Calculated properties

1. MgO in No. 225, oxygen recoil atom, E_PKA = 35.7 eV, one run, T = 0 K, 184 atoms, CN = 6 (Mg), initial velocity along [-0.38 0.53 1], 33° off the PKA→bonded neighbor vector, impact parameter b = 1.1 Å to Mg 1.8 Å ahead: PBEsol on r2SCAN geometries (remark: not checked against measurements) potential energy over the perfect crystal's (at the trajectory's highest frame) 26.02 eV
2. GaAs in No. 216, arsenic recoil atom, primary knock-on atom with 4 bonds to Ga, initial kinetic energy 24.8 eV, directed along [-0.08 -1 -0.75], 33° from head-on with a bonded neighbor, aimed 0.6 Å wide of the As atom 4.0 Å ahead, one 144-atom simulation at 0 K: r2SCAN molecular dynamics potential energy over the perfect crystal's (at 674.97 fs) 15.79 eV, potential energy over the perfect crystal's (at 1012.47 fs) 14.22 eV
3. SiGe in No. 216, germanium recoil atom, E_PKA = 18.8 eV, one run, T = 0 K, 144 atoms, CN = 4 (Si), initial velocity along [0.17 -1 0.01], 48° off the PKA→bonded neighbor vector, impact parameter b = 1.6 Å to Si 4.3 Å ahead: PBEsol on r2SCAN geometries (remark: not checked against measurements) potential energy over the perfect crystal's (at the trajectory's highest frame) 12.86 eV
4. Si in No. 227, silicon recoil atom, E_PKA = 20.6 eV, one run, T = 0 K, 144 atoms, CN = 4 (Si), initial velocity along [1 0.28 0.54], 26° off the PKA→bonded neighbor vector, impact parameter b = 1.0 Å to Si 2.1 Å ahead: r2SCAN (remark: not checked against measurements) potential energy over the perfect crystal's (at the trajectory's highest frame) 17.77 eV
5. SiC in No. 186, silicon recoil atom, single 67.5 eV recoil event, 4H structure, one of the nonequivalent lattice sites, 4-fold coordinated by C, 192-atom simulation cell, T = 0 K, initial velocity along [0.71 0.07 -0.78 1] at 22° to a nearest-neighbor direction, aimed 0.7 Å wide of the C atom 1.8 Å ahead: r2SCAN molecular dynamics potential energy over the perfect crystal's (at 36.79 fs) 45.11 eV, potential energy over the perfect crystal's (at 55.82 fs) 49.93 eV, potential energy over the perfect crystal's (at 82.1 fs) 46.60 eV, potential energy over the perfect crystal's (at 123.38 fs) 44.61 eV, potential energy over the perfect crystal's (at 183.56 fs) 42.65 eV, potential energy over the perfect crystal's (at 277.49 fs) 38.77 eV
6. Si3N4, nitrogen recoil atom, β phase of Si3N4, site on a 3-fold axis coordinated by 3 Si, 182 atoms, T = 0 K, one 32.6 eV recoil event directed about 3° from [11-20] and at 22° to a bond vector from the site, aimed 0.2 Å wide of the N atom 4.8 Å ahead: HSE06 on r2SCAN geometries (remark: not checked against measurements) potential energy over the perfect crystal's (at the trajectory's highest frame) 26.81 eV
7. AlN in No. 186, nitrogen recoil atom, wurtzite (B4), 4-fold coordinated by Al, 192-atom box at 0 K, initial momentum tilted about 3° from [11-20] and 38° from the bond vector toward a neighbor, with the N atom 3.1 Å ahead lying 0.2 Å off the recoil axis, one simulation with 20.6 eV transferred to the struck atom: HSE06 on r2SCAN geometries (remark: not checked against measurements) potential energy over the perfect crystal's (at the trajectory's highest frame) 16.61 eV
8. Al2O3, aluminum recoil atom, structure: corundum, PKA coordination: 6 O, cell: 190 atoms, temperature: 0 K, recoil angle to [0001]: ~3°, angle from head-on to a bonded neighbor: 46°, impact parameter: 0.1 Å (Al atom 2.6 Å ahead), recoil energy: 27.1 eV, one trajectory: r2SCAN (remark: not checked against measurements) potential energy over the perfect crystal's (at the trajectory's highest frame) 17.12 eV
9. C in No. 227, carbon recoil atom, E_PKA = 39.1 eV, one run, T = 0 K, 184 atoms, CN = 4 (C), initial velocity along [-1 -0.52 -0.09], 43° off the PKA→bonded neighbor vector, impact parameter b = 0.8 Å to C 2.4 Å ahead: r2SCAN molecular dynamics potential energy over the perfect crystal's (at 271.33 fs) 17.65 eV